r2SCAN on HSE06 geometries predicts that the Hf_La-N_O complex in A-type lanthanum oxide (q = +1, S = 1/2, 6-fold coordinated O site with a mean La–O distance of 2.73 Å, approximate C1 symmetry) (remark: this charge is never the stable one) has a net spin on all the Hf atoms of -0.01 electrons, a net spin on all the La atoms of 0.05 electrons, a net spin on all the N atoms of 0.83 electrons and a net spin on all the O atoms of 0.13 electrons.

DD-PBE0 on HSE06 geometries predicts that the Si_Hf-O_i complex in ferroelectric orthorhombic hafnium oxide (-1 charge state, S = 1/2, symmetry close to C1) (remark: this charge is never the stable one; the electron may be partly the host's own) has a net spin on all the Hf atoms of -0.02 electrons, a net spin on all the O atoms of 1.02 electrons and a net spin on all the Si atoms of 0.00 electrons.

DD-PBE0 on HSE06 geometries gives the Mg_Hf-Sr_Hf complex in ordered Hf0.5Zr0.5O2 in Pc (polar orthorhombic polymorph, (001) planes occupied alternately by hafnium and zirconium, defect with net charge -1, electron spin 1/2 and symmetry close to C1) (remark: this charge is never the stable one) a net spin on all the Hf atoms of 0.00 electrons, a net spin on all the Mg atoms of 0.00 electrons, a net spin on all the O atoms of 1.00 electrons, a net spin on all the Sr atoms of 0.01 electrons and a net spin on all the Zr atoms of -0.01 electrons.

DD-PBE0 on HSE06 geometries predicts that the Hf_Si-Na_i complex in low quartz (silica) (0 charge state, S = 1/2, symmetry close to C1) (remark: this charge is never the stable one) has a net spin on all the Hf atoms of 0.61 electrons, a net spin on all the Na atoms of 0.01 electrons, a net spin on all the O atoms of 0.36 electrons and a net spin on all the Si atoms of 0.03 electrons.